First-principles data

[r2SCAN] Mg4La in I4/m: volume = 26.3 Å³ per atom
[r2SCAN] CaZrN2 in R-3m, at 1.5 GPa: volume = 13.2 Å³ per atom
[r2SCAN] FeNi5 in P-6m2: volume = 10.7 Å³ per atom
[vdW-DF2] Mg2RuAl in P63/mmc: volume = 18.5 Å³ per atom